First-principles data

When LaHP2O7·3H2O in Aea2 is calculated with r²SCAN+rVV10 shifted to the HSE06 gap, the threshold energy for direct absorption of 1 per micrometer is 7.25 eV, the calculated blueshift of the absorption onset from the bandgap is 0.09 eV, the threshold energy for direct absorption of 10 per micrometer is 7.68 eV, the direct-transition absorption coefficient α(589 nm) is 0.00 per μm and the ideal solar conversion efficiency of a 0.5 micron thick PV cell without phonon-assisted absorption is 0.0 %.

When Mg2MoGa3 in Cmcm is calculated with DFT-r2SCAN, the volume is 17.4 Å^3/atom.

We ran DFT-r2SCAN on Dy3Ni6Si2 in Im-3m and found that its average QTAIM charge of Dy is 1.37 e, its average QTAIM charge of Ni is -0.52 e and its average QTAIM charge of Si is -0.43 e.

When Rb3PuV2O8 in P-3m1 is calculated with DFT-HSE06, the calculated E_gap is 2.37 eV.